Calculated properties

Calculations on a neutral germanium vacancy defect (VGe) (site 2 of 3) in La2Pt3AgGe4 (space group P-4m2) (30-atom supercell, referenced to the pure elements) with r2SCAN yield a defect formation enthalpy ΔHf of 1.4 eV. Calculations on half-Heusler CePtBi with PBEsol yield a cell volume per atom of 26 Å3/atom. Calculations on AgAl3(1 1 0) (space group P4/nmm) (thickness t = 8.1 Å) with PET-MAD-S 1.6 (machine-learned potential) yield a surface formation energy of 1.1 J/m2. With r2SCAN, we obtain for aluminum incorporated on the tin sublattice (AlSn) (site 2 of 2) in AgSn2As3 (space group Cc) (1-in-12 replacement) a substitution energy of -0.7 eV. Calculations on a sheet of Bi2S2Se with PBEsol yield a conduction band minimum below the vacuum level of 5.3 eV. With PBEsol, we obtain for neutral neon in an interstitial position (Ne_{i}) in K4Ta3BiO12 (space group Im-3m) (40-atom supercell, referenced to the pure elements) a defect formation enthalpy ΔHf of 3.0 eV. With HSE06, we obtain for Sc2Ga3AlN6(0 1 0) (space group Cmmm) (thickness t = 19.2 Å) a conduction band minimum below the vacuum level of 2.7 eV. Calculations on indium incorporated on the zinc sublattice (InZn) in stannite-type Cu2ZnGeSe4 (1-in-4 replacement) with r2SCAN yield a substitution energy of 0.8 eV.